r2SCAN+D3(BJ) run on Hf₃TiSe₄Te₄ in P3m1, No. 156, neutral Hf on the Te site (site 4 of 4), 36-atom cell finished: density of states within about 0.4 eV of the Fermi level = 0.450 states/eV per atom
GGA-PBEsol run on Ga₃AlAs₄ in R3m, No. 160, neutral As vacancy (site 7 of 8), 48-atom cell, from the pure elements finished: formation energy = 3.16 eV
WC run on LaRhPdP₂, (100)-cut slab, about 8 Å thick (on the ordered crystal's own axes), with Y for the outermost La finished: work function = 4.30 eV
HSE run on YSc₂Hf₃Ir₆ in Immm, No. 71 finished: theoretical band gap = 0.00 eV
HSE run on Hf3C2N in P-3m1 finished: theoretical band gap = 0.00 eV
HSE run on TaNbW₆ in Pmmm, No. 47 finished: theoretical band gap = 0.00 eV
r2SCAN-L run on Mg₃Y₃PdCuGa in P-6, No. 174 (remark: doubtful: it includes the strain energy of another functional's geometry) finished: formation energy = -0.48 eV/atom
HSEsol run on Cd₃Hg₂Se₂Te₃(010) surface in Cm, No. 8, 9.0 Å film finished: ionization potential = 5.82 eV
r2SCAN+D3(BJ) run on TiSn₄S₅Se₅ in Cm, No. 8, freestanding sheet, 2 layers (remark: doubtful) finished: electron affinity = 5.75 eV
r²SCAN run on Ni₃Cu in Imm2, No. 44 finished: theoretical band gap = 0.00 eV
HSE12s run on TiVCrMn(110) surface in P4mm, No. 99, 4.1 Å film (remark: doubtful: it includes the strain energy of another functional's geometry) finished: surface energy = 2.99 J/m2
HSEsol run on B20 nickel monosilicide in P2₁3, No. 198, Ti-on-Si substitution, 1 in 16 finished: density of states within about 0.4 eV of the Fermi level = 0.285 states/eV per atom
GGA-PBEsol run on LaYPS in R3m, No. 160 finished: lowest optical phonon at the zone centre (negative if imaginary) = 124.5 cm⁻¹
r²SCAN run on CaMgAgGa(110) surface in F-43m, No. 216, 12.2 Å film finished: mean distance to the nearest neighbour = 2.915 Å, distance between the film's outermost nuclei = 10.60 Å, shortest distance between two atoms = 2.868 Å
HSE run on Mg₄Ag₂InGaS₈ in Amm2, No. 38 (remark: doubtful: two programs disagree under PBEsol) finished: mean distance from Ga to its 4 nearest neighbours = 2.297 Å
GGA-PBEsol run on CdHgZn₆Te₃Se₅ in Cm, No. 8 (remark: doubtful: the gap is so narrow that the bands may be inverted) finished: electron effective mass = 0.05 m_e
OFR2 run on ZrIrP in Pnma, No. 62, Te-on-P substitution, 1 in 8 (remark: doubtful: it includes the strain energy of another functional's geometry) finished: substitution energy = 2.68 eV
r2SCAN+D3(BJ) run on Ga4AsSb3 in P-4m2 finished: theoretical widest gap near the Fermi level = 0.419 eV, theoretical gap between filled and empty levels = 0.419 eV [expt.: GaAs0.25Sb0.75 (alloy, F-43m): band gap = 0.68 eV (polycrystal, 300 K, optical)]
GGA-PBEsol run on Lu₅Si₃ in P6₃/mcm, No. 193, As-on-Si substitution, 16.7% As finished: density of states within about 0.4 eV of the Fermi level = 0.553 states/eV per atom
LAK run on MnFePd₃Ni₃ in P4mm, No. 99 finished: theoretical band gap = 0.00 eV
MACE-MPA-0 (machine-learned potential) run on K₂PdCd₂Cl₈ in C2/m, No. 12 finished: formation energy = -1.32 eV/atom
r²SCAN run on Pt₂CuZn(11-20) surface in R-3m, No. 166, 4.1 Å film finished: density of states within about 0.2 eV of the Fermi level = 0.877 states/eV per atom
LDA run on CaGe₂P₂ in R-3m, No. 166 finished: density of states within about 0.4 eV of the Fermi level = 0.122 states/eV per atom
r²SCAN run on SrPb₂Se₃ in Immm, No. 71 finished: hole mass (harmonic mean over directions) = 0.271 m_e
N12-SX run on HgZnSeTe(110) surface in Pmn2₁, No. 31, 7.7 Å film (remark: doubtful: this k-mesh is coarse for a metal) finished: electron affinity = 3.74 eV
BEEF-vdW run on HfNbSn(001) surface in I4/mmm, No. 139, 22.7 Å film finished: density of states within about 0.2 eV of the Fermi level = 0.522 states/eV per atom
r2SCAN+SOC run on Ta₂Ti₂Cu₃ in P3m1, No. 156 finished: theoretical band gap = 0.00 eV
LDA (VWN) run on A7 elemental antimony (remark: doubtful: the k-mesh, or the interpolation on it, may be too coarse) finished: density of states within about 0.4 eV of the Fermi level = 0.173 states/eV per atom
HSE run on Pt₅Zn₃ in Cmmm, No. 65 finished: density of states within about 0.4 eV of the Fermi level = 0.385 states/eV per atom
PET-OMat-S (machine-learned potential) run on ZrVO₄ in C2/m, No. 12 finished: bulk modulus = 144 GPa
HSE run on alpha-PbO in P4/nmm, Lu substituting for Pb, 1 in 16 finished: theoretical widest gap near the Fermi level = 1.678 eV, theoretical gap between filled and empty levels = 0.160 eV, net spin moment of the cell = 1 μB, largest spin moment on one atom = 0.136 μB [expt.: undoped PbO (tetragonal, P4/nmm): band gap = 1.9 eV (indirect)]
PBEsol+DMFT run on copper sulphate in P-42c, No. 112 finished: largest lasting moment of a d shell in the paramagnet = 0.957 μB, largest instantaneous moment of a d shell = 0.983 μB